Computed values

rhombohedral SrNi4O8(0001) in R-3m by r²SCAN+U → ionization energy 2.6 eV